Ti3Mo2Co [P4/mmm], (110) surface, t_film = 8.7 Å | EAM (force field) | E_surf 1.71 J/m2
PdAg2F5 [P-1], neutral fluorine vacancy defect (Vac_{F}) (site 3 of 3), 32-atom cell, μ_i = μ_i(pure element) | r²SCAN+D3(BJ)-ATM | formation energy 2.77 eV
ordered Ta0.5Nb0.5Zn3 [Pmm2] | HSE06 | density of states within about 0.4 eV of the Fermi energy 0.457 states/eV per atom | E_mix (ref. TaZn3 and NbZn3, both P-6m2) 1.107 meV atom⁻¹
Fe2Co [Fmmm], (001) surface, t_film = 11.9 Å | GGA-PBEsol | net magnetization 2.30 Bohr magnetons per atom
BaCa2Br6 [P-31m] | r²SCAN+D3(BJ)+SOC (remark: doubtful) | effective mass of electrons 0.36 m_0
ZnReF6 [R-3], fluorine-site oxygen (O_{F}), O doping level: 4.17% | r²SCAN | unit-cell edge length a 5.079 Å | cell length c 13.91 Å | mean dopant-site bond length (CN = 2) 1.886 Å | ΔV/V (per-atom volumes) -0.112 %
Pb3SnSe3Te [P4mm], (110) surface, t_film = 15.7 Å | WC (remark: doubtful: it includes the strain energy of another functional's geometry) | E_surf 0.30 J/m2
SrCa4Au2, (001) film, thickness ≈ 8 Å, indices referred to the ordered cell, Mg substituted for the outermost Ca | GGA-PBEsol | work function 2.87 eV
In3BNP3 [Cm] | r²SCAN | bulk modulus B 96 GPa
MnTiVSe4 [P1], titanium-site tin (Sn_{Ti}), 1 in every 4 substituted | HSE06 | unit-cell edge length a 7.154 Å | lattice parameter b 7.355 Å | cell length c 7.423 Å | mean dopant-site bond length (CN = 6) 2.691 Å | ΔV/V (per-atom volumes) 2.995 %
Hf2ZrN4 [Cmcm] | HSE06 | unit-cell edge length a 3.093 Å | lattice parameter b 10.32 Å | cell length c 10.36 Å | crystallographic density D_x 10.13 g/cc | mean NN distance 2.148 Å | mean bond length at the Zr site for 6-fold coordination 2.290 Å
Pt4PdZn5 [P4/mmm], (110) surface, 8.0 Å film | HISS (remark: doubtful) | density of states within about 0.2 eV of the Fermi energy 0.273 states/eV per atom
Sr2AuZn3 [Fmmm], neutral Au vacancy, 36-atom cell, from the pure elements | GGA-PBEsol | formation energy 1.72 eV
MgPt6Sn [P4/mmm], neutral antisite magnesium on the tin sublattice (Mg_{Sn}), 32-atom cell, μ_i = μ_i(pure element) | r²SCAN+SOC | formation energy -0.88 eV
CuC2NH2Br [P-1], sheet, 1-layer | r²SCAN+D3(BJ) | energy of cleavage 0.29 J/m2
MoMn2Ga [P4/mmm], (110) surface, t_film = 8.4 Å | r²SCAN (remark: doubtful) | mean NN distance 2.629 Å | height difference between the highest and lowest nuclei in the film 7.181 Å | shortest interatomic distance 2.580 Å
H2CuFe2As2O10 [P-1], arsenic-site antimony (Sb_{As}), 1 in every 4 substituted | GGA-PBEsol (remark: not the ground state; doubtful) | net magnetic moment of the simulation cell (spin only) 18 μB | maximum site-projected spin moment 3.818 μB
Sr3AgIn [Cmcm], (001) surface, 5.6 Å film | HSE06 (remark: doubtful: it includes the strain energy of another functional's geometry) | E_surf 0.45 J/m2
MnFe3Si8 [P4/mmm], silicon-site arsenic (As_{Si}) (site 1 of 4), As doping level: 12.5% | r²SCAN | density of states within about 0.4 eV of the Fermi energy 0.361 states/eV per atom | spin polarization near the Fermi level -9.29 % | net magnetic moment of the simulation cell (spin only) 0.192 μB | maximum site-projected spin moment 0.644 μB
Pb2TaRuO6 [R-3], (11-20) surface, t_film = 8.5 Å | r²SCAN+rVV10 | maximum site-projected spin moment 0.692 μB
Au2ZnGa2 [P-3m1], (0001) surface, 15.8 Å film | r²SCAN | mean NN distance 2.637 Å | height difference between the highest and lowest nuclei in the film 14.35 Å | shortest interatomic distance 2.591 Å
HfCo3Al2 [P-3m1], neutral hafnium vacancy defect (Vac_{Hf}), 36-atom cell, μ_i = μ_i(pure element) | GGA-PBEsol | formation energy 3.50 eV
Be6NiZn [R-3m], (11-20) surface, t_film = 9.2 Å | GGA-PBEsol | density of states within about 0.2 eV of the Fermi energy 0.283 states/eV per atom
YRhBi2 [C2/m] | HSE12s | calculated VBM–CBM gap 0.00 eV